Simulation summary

We ran r2SCAN meta-GGA on Br trapped at a vacancy of Co in cubic AlCo (Pm3̄m, No. 221) (Br coordination: 8 Al + 6 Co) (remark: not checked against measurements; run without spin, though r2SCAN would give the crystal moments; the small cell strains the interstitial, raising its energy) and found that its binding energy Eb between the vacancy and the Br interstitial (zero-point vibrations omitted, positive if binding is favourable) is 5.39 eV and its vacancy trapping energy of interstitial bromine with zero-point correction (positive when trapping is favorable) is 5.41 eV. We ran PBEsol on rescaled r2SCAN geometries on Br trapped at a vacancy of C in hexagonal WC (P6̄m2, No. 187) (Br coordination: 6 W + 8 C) (remark: not checked against measurements; the small cell strains the interstitial, raising its energy) and found that its binding energy Eb between the vacancy and the Br interstitial (zero-point vibrations omitted, positive if binding is favourable) is 7.48 eV and its vacancy trap binding energy for the bromine interstitial (attraction positive, r2SCAN ZPVE included) is 7.48 eV.